Calculated properties

According to DFT-r2SCAN, a Zn atom (bonded to 4 O and 1 H; to 4 O without the defect; 1.97 Å from the defect) at interstitial H (charge -1; as H on metal; nearest metals Zn at 1.8 Å, Zn at 2.0 Å, Ga at 2.0 Å, Ga at 2.8 Å and Zn at 3.1 Å) in amorphous InGaZnO4 quenched at 3 K/ps (remark: not checked against measurements; a learned potential made the glass; usually not the lowest form at this charge; without the cell's charged background, about 0.2 eV higher per unit of positive charge; with the core hole its sign may differ) has an initial-state Zn 1s core-level binding energy shift relative to the Zn average in the defect-free film of -0.21 eV and a defect-induced initial-state shift in the Zn 1s binding energy of the same atom of -0.11 eV.